Calculated properties

| Crystal | Symmetry | Method | Formation energy [eV/atom] |
|---|---|---|---|
| Ba$_2$PtAu$_2$ | P$\bar{3}$m1, #164 | PBE | -0.49 |